Calculated properties

Q: What does AM05 give for the (010) surface plane of Mo3Si4Zr2 [P2_1/c] (6.7 Å thin film)?
A: The E_vac − EF is 3.34 eV.

Q: What does SevenNet-0 (machine-learned potential) give for the neutral F vacancy (V_F) in F6Na2Th [P-31m] (27-atom cell, μi = μi(pure element))?
A: The ΔEf is 5.28 eV.

Task: estimate the GGA-PBEsol result for the (10-11) surface of RuRh [P-3m1] (9.0 Å film).
Answer: specific surface energy 3.38 J/m^2

Task: estimate the r²SCAN result for the (010) surface of YScO4 [Cm] (7.1 Å film).
Answer: specific surface energy 1.37 J/m^2

Q: What does r2SCAN+rVV10 give for the neutral Fe vacancy (V_Fe) in CaFe2LaO6 [R32] (cell size N_atoms = 40) (remark: doubtful)?
A: The DOS within ~0.4 eV of EF is 0.142 states/eV per atom and the spin polarisation in the vicinity of the Fermi level is 16.39 %.

Q: What does r2SCAN+D3(BJ)-ATM give for Ti substituting for Sn in Ba3ScSn2O9 [P-3m1] (1 in 6) (remark: doubtful: it includes the strain energy of another functional's geometry)?
A: The substitution energy is -4.75 eV.

Q: What does r²SCAN give for a neutral interstitial H atom (H_i) in ordered CaIn0.5Ga0.5N [P4mm] (cell size N_atoms = 24) (remark: doubtful)?
A: The DOS within ~0.4 eV of EF is 0.090 states/eV per atom.

Task: estimate the rVV10 result for S substituting for Se in 1T-HfSe2 [P-3m1] (1 in 18).
Answer: substitution energy -0.62 eV